Simulation summary

With DFT (r2SCAN), we obtain for Ba1 Cu1 Fe1 O5 Y1 (space group P4mm, No. 99) (uniaxial strain ∥ [001]: +2%, transverse dimensions constant) (remark: not the ground state) a lowest Γ-point phonon frequency excluding acoustic modes (imaginary reported as negative) of 86.48 cm^-1.
Calculations on SrV$_2$O$_6$ (strontium vanadium oxide) (space group C2/m, No. 12) (P = 2 GPa) with DFT (r2SCAN) yield a lowest Γ-point phonon frequency excluding acoustic modes (imaginary reported as negative) of 96.84 cm^-1, an ε$_∞$ (isotropic average) of 4.716 and a directionally averaged long-wavelength refractive index of 2.172.
With DFT-PBEsol, we obtain for C2 Hf4 In1 P1 (space group P-6m2, No. 187) a lowest Γ-point phonon frequency excluding acoustic modes (imaginary reported as negative) of 66.71 cm^-1.
With DFT-PBEsol, we obtain for WTa$_2$Al intermetallic (space group P4$_2$/mmc, No. 131) a lowest Γ-point phonon frequency excluding acoustic modes (imaginary reported as negative) of -37.21 cm^-1.
With PET-OMAD-S (machine-learned potential), we obtain for HgCdS$_2$ (mercury cadmium sulfide) (space group P3m1, No. 156) a lowest Γ-point phonon frequency excluding acoustic modes (imaginary reported as negative) of 28.79 cm^-1.
With DFT (r2SCAN), we obtain for Hf$_2$S (hafnium sulfide) (space group P6$_3$/mmc, No. 194) a lowest Γ-point phonon frequency excluding acoustic modes (imaginary reported as negative) of 78.98 cm^-1.
Calculations on MoGeO2 (space group C2/m) (-3% biaxial strain in the (010) plane) with DFT (r2SCAN) yield a lowest Γ-point phonon frequency excluding acoustic modes (imaginary reported as negative) of 68.77 cm^-1.
Calculations on As1 Bi1 P1 Sb1 Sc4 (space group P2/m, No. 10) with DFT-PBEsol yield a lowest Γ-point phonon frequency excluding acoustic modes (imaginary reported as negative) of 75.23 cm^-1.
Calculations on CdMg$_3$S$_4$ (cadmium magnesium sulfide) (space group Pmm2, No. 25) with SG4 yield a lowest Γ-point phonon frequency excluding acoustic modes (imaginary reported as negative) of 55.92 cm^-1, an ε$_∞$ (isotropic average) of 4.560 and a directionally averaged long-wavelength refractive index of 2.135.
Calculations on CaLuRh$_2$ intermetallic (space group P4/mmm, No. 123) with DFT-PBEsol yield a lowest Γ-point phonon frequency excluding acoustic modes (imaginary reported as negative) of 102.9 cm^-1, a basal-plane ρ$_e$-ph at 300 K of 3.390 micro-ohm cm, a ρ$_c$ (phonon-limited, 300 K) of 3.582 micro-ohm cm, an EPC constant λ of 0.093 and an average distance an electron travels between collisions at 300 K of 39.72 nm.
With MEAM (force field), we obtain for FeNi$_7$ intermetallic (space group Fm-3m, No. 225) a lowest Γ-point phonon frequency excluding acoustic modes (imaginary reported as negative) of 150.2 cm^-1.
With PET-MAD-S 1.6 (machine-learned potential), we obtain for Al5As4Sb (space group I-4) a lowest Γ-point phonon frequency excluding acoustic modes (imaginary reported as negative) of 101.5 cm^-1, an average lattice thermal conductivity at 300 K of 39.43 W/m-K, a lattice thermal conductivity perpendicular to the c axis at 300 K of 39.99 W/m-K, a c-axis lattice thermal conductivity at 300 K of 38.29 W/m-K and a κ$_l$,avg (300 K, no isotope scattering) of 39.90 W/m-K.
Calculations on RbScO2 (space group P63/mmc) (at 3 GPa) with PET-OMAD-S (machine-learned potential) yield a lowest Γ-point phonon frequency excluding acoustic modes (imaginary reported as negative) of 72.74 cm^-1.
With DFT (r2SCAN), we obtain for cubic CdO$_2$ ((110) in-plane biaxial strain of -1.2%) a lowest Γ-point phonon frequency excluding acoustic modes (imaginary reported as negative) of 78.67 cm^-1, an ε$_∞$ (isotropic average) of 3.891 and a directionally averaged long-wavelength refractive index of 1.973.
Calculations on ReB2-type RuB$_2$ (uniaxial strain ∥ [0001]: +2%, transverse dimensions constant) with hybrid DFT (HSE06) yield a lowest Γ-point phonon frequency excluding acoustic modes (imaginary reported as negative) of 177.1 cm^-1.
With DFT (r2SCAN), we obtain for InGa2AlAs4 (space group Amm2) a lowest Γ-point phonon frequency excluding acoustic modes (imaginary reported as negative) of 50.62 cm^-1.
With EAM (force field), we obtain for Ti$_4$Co$_3$Cu intermetallic (space group Pmmm, No. 47) (sheared by +3% between the [100] and [010] axes) a lowest Γ-point phonon frequency excluding acoustic modes (imaginary reported as negative) of 18.83 cm^-1.
With PET-OMAD-S (machine-learned potential), we obtain for Ge1 Sc3 Te2 (space group Immm, No. 71) (constrained to the Sc$_3$SiTe$_2$ lattice) a lowest Γ-point phonon frequency excluding acoustic modes (imaginary reported as negative) of 70.40 cm^-1.
Calculations on PdAuCuZn intermetallic (space group Pmmm, No. 47) with DFT-PBEsol yield a lowest Γ-point phonon frequency excluding acoustic modes (imaginary reported as negative) of 107.0 cm^-1, an EPC constant λ of 0.143 and an average distance an electron travels between collisions at 300 K of 31.64 nm.
With DFT-PBEsol, we obtain for Hg5 S1 Se4 (space group R3m, No. 160) a lowest Γ-point phonon frequency excluding acoustic modes (imaginary reported as negative) of 17.07 cm^-1.
Calculations on Pd$_2$AgGa$_2$ intermetallic (space group P-3m1, No. 164) with DFT (r2SCAN) yield a lowest Γ-point phonon frequency excluding acoustic modes (imaginary reported as negative) of 79.74 cm^-1.
Calculations on Ga1 O5 S1 Sb1 Zn2 (space group P1, No. 1) with MACE-MPA-0+D3(BJ) (machine-learned potential) yield a lowest Γ-point phonon frequency excluding acoustic modes (imaginary reported as negative) of 73.22 cm^-1.
Calculations on ZnCdSSe (space group Cm) (-1% biaxial strain in the (001) plane) with DFT-PBEsol yield a lowest Γ-point phonon frequency excluding acoustic modes (imaginary reported as negative) of 38.86 cm^-1.
Calculations on LuAuO (space group P4/nmm) with DFT (r2SCAN) yield a lowest Γ-point phonon frequency excluding acoustic modes (imaginary reported as negative) of 32.25 cm^-1.